crystal; system; functional; remark; ΔE of dissociation at 0 K [eV]
dissociation of isolated CuO⁻ to the Cu⁻ + O limit; -; ωB97M-V//ωB97X-D3(BJ); "not checked against measurements; unsure, as CCSD(T) disagrees"; 3.14
gas-phase dissociation Ta(NMe2)⁻ → Ta + NMe2⁻; -; ωB97M-V//ωB97X-D3(BJ); "not checked against measurements; an atom's spin-orbit lowering may be too small"; 3.10
gas-phase fragmentation [Ag(C₂H₄)]⁺ → Ag⁺ + C₂H₄; -; ωB97M-V//ωB97X-D3(BJ); not checked against measurements; 1.49
the gas-phase dissociation BCl3(AsH3)⁻ (in loosely held pieces) → BCl2(AsH3)⁻ + Cl; -; ωB97M-V//ωB97X-D3(BJ); not checked against measurements; 5.32
gas-phase fragmentation of the ZnCl(OAc)⁻ anion to ZnCl⁻ and neutral OAc; -; ωB97M-V//ωB97X-D3(BJ); not checked against measurements; 3.08
gas-phase dissociation Si(nPr)(OMe)2⁻ → Si(nPr)(OMe)⁻ + OCH3; -; ωB97M-V//ωB97X-D3(BJ); not checked against measurements; 4.41
the gas-phase dissociation SiCl3(OPh)⁻ → SiCl3 + OPh⁻; -; ωB97M-V//ωB97X-D3(BJ); not checked against measurements; 2.53
gas-phase dissociation norbornadiene⁺ → C7H7 (SMILES C1=CC2C=C[C]1C2) + H⁺; parent molecule: bicyclo[2.2.1]hepta-2,5-diene; ωB97M-V//ωB97X-D3(BJ); not checked against measurements; 9.97
removal of one neutral oxygen atom from gaseous SiOF₂⁻ to leave SiF₂⁻; -; ωB97M-V//ωB97X-D3(BJ); not checked against measurements; 6.37
the gas-phase dissociation RuO2Cl2⁺ → RuOCl2 + O⁺; -; ωB97M-V//ωB97X-D3(BJ); "not checked against measurements; a ground state's spin is unsure"; 6.72
the gas-phase dissociation CF3CH2I⁺ → CF3CH2⁺ (rearranged) + I; parent molecule: 1,1,1-trifluoro-2-iodoethane; ωB97M-V//ωB97X-D3(BJ); not checked against measurements; 1.38
the gas-phase dissociation NiF(OH)⁻ → Ni(OH) + F⁻; -; ωB97M-V//ωB97X-D3(BJ); not checked against measurements; 3.63
the gas-phase dissociation GeCl(OH)2⁺ → GeCl(OH) + OH⁺; -; ωB97M-V//ωB97X-D3(BJ); not checked against measurements; 7.00
removal of one neutral bromine atom from gaseous WO₂Br₂⁻ to leave WO₂Br⁻; -; ωB97M-V//ωB97X-D3(BJ); not checked against measurements; 3.63
gas-phase dissociation SnMe2(OH)2⁻ → SnMe(OH)2⁻ + CH3; -; ωB97M-V//ωB97X-D3(BJ); not checked against measurements; 0.63
the gas-phase dissociation SnCl2Br2⁻ → SnClBr2⁻ + Cl; -; ωB97M-V//ωB97X-D3(BJ); not checked against measurements; 2.03
gas-phase dissociation MoCl(OEt)⁺ → Mo(OEt)⁺ + Cl; -; ωB97M-V//ωB97X-D3(BJ); not checked against measurements; 4.04
dissociation of gaseous WCl₂(NH₂)⁻ into WCl₂ and NH₂⁻; -; ωB97M-V//ωB97X-D3(BJ); "not checked against measurements; a ground state's spin is unsure"; 4.64
gas-phase dissociation B(allyl)Cl2⁺ → B(allyl)Cl + Cl⁺; -; ωB97M-V//ωB97X-D3(BJ); not checked against measurements; 8.24
the gas-phase dissociation Mg(NMe2)2⁺ → Mg(NMe2)⁺ + NMe2; -; ωB97M-V//ωB97X-D3(BJ); "not checked against measurements; a ground state's spin is unsure"; 2.54
the gas-phase dissociation AsH2(NMe2)⁺ → AsH(NMe2)⁺ + H; -; ωB97M-V//ωB97X-D3(BJ); not checked against measurements; 1.86
the gas-phase dissociation MoF(OH)⁺ → MoF + OH⁺; -; ωB97M-V//ωB97X-D3(BJ); not checked against measurements; 9.28
Br⁺ elimination from BBr₃⁺ in vacuum to yield BBr₂; -; ωB97M-V//ωB97X-D3(BJ); not checked against measurements; 5.58
gas-phase dissociation MoMe(CO)2⁻ → MoMe(CO)⁻ + CO; -; ωB97M-V//ωB97X-D3(BJ); "not checked against measurements; a ground state's spin is unsure"; 2.19
gas-phase dissociation BMeEt⁺ → BEt⁺ (rearranged) + CH3; -; ωB97M-V//ωB97X-D3(BJ); not checked against measurements; 5.89
the gas-phase dissociation MoCl3(NMe2)⁺ → MoCl2(NMe2) + Cl⁺; -; ωB97M-V//ωB97X-D3(BJ); not checked against measurements; 8.73
gas-phase dissociation GaMe(NMe2)2⁺ → Ga(NMe2)2 + CH3⁺; -; ωB97M-V//ωB97X-D3(BJ); not checked against measurements; 5.76
gas-phase dissociation NbO(OMe)2⁻ → Nb(OMe)2 + O⁻; -; ωB97M-V//ωB97X-D3(BJ); not checked against measurements; 6.54
the gas-phase dissociation SiMe2(nBu)⁻ → SiMe2 + nBu⁻; -; ωB97M-V//ωB97X-D3(BJ); not checked against measurements; 3.46
the gas-phase dissociation AlH2I⁻ → AlHI + H⁻; -; ωB97M-V//ωB97X-D3(BJ); not checked against measurements; 3.55
the gas-phase dissociation MoCp2Me⁻ → MoCp2 + CH3⁻; -; ωB97M-V//ωB97X-D3(BJ); not checked against measurements; 2.39
loss of NO⁺ from gaseous Co(CO)(NO)(OH₂)⁺ to leave neutral Co(CO)(OH₂); -; ωB97M-V//ωB97X-D3(BJ); "not checked against measurements; spin-contaminated"; 4.34